- tetragonal GeO₂, Mo_Ge, charge +1, spin 1/2, about D2h symmetry, nucleus: Mo with 6 O at 1.92 to 1.94 Å, part of the defect and with the most spin: HSE06 hybrid DFT (remark: transition-metal guests' couplings missed their lab check; the orbital term is left out, and may be large) ⁹⁵Mo Fermi-contact hyperfine constant 59.1 MHz, anisotropic ⁹⁵Mo hyperfine constant b (A∥ = a + 2b) 34.2 MHz
- w-AlN, Mo_Al, charge +2, spin 1/2, about Cs symmetry, nucleus: Mo with 4 N at 1.88 to 1.95 Å, part of the defect and with the most spin: r²SCAN on HSE06 geometries (remark: transition-metal guests' couplings missed their lab check; the orbital term is left out, and may be large) ⁹⁵Mo Fermi-contact hyperfine constant 68.8 MHz, anisotropic ⁹⁵Mo hyperfine constant b (A∥ = a + 2b) 27.7 MHz